{"formula": "CdGaAlSe3Te", "sg": "P1", "case": "on the lattice of CdInAlSe3Te", "xc": "M06", "computed band gap [eV]": 2.79}
{"formula": "MoGa3", "sg": "Pm-3m", "xc": "HSE06", "density of states within about 0.2 eV of the Fermi level [states/eV per atom]": 0.433, "spin polarisation near the Fermi level [%]": -7.14, "largest spin moment on one atom [μB]": 1.656}
{"formula": "B2 CoHf", "sg": "Pm-3m", "case": "on the lattice of CoIn", "xc": "HISS", "computed band gap [eV]": 0.00}
{"formula": "In2NP", "sg": "P3m1", "case": "-0.75% biaxial strain in the (0001) plane", "xc": "SevenNet-0+D3(BJ) (machine-learned potential)", "energy relative to the unstrained cell [meV/atom]": 0.889, "mean in-plane stress, positive in tension [GPa]": -0.942}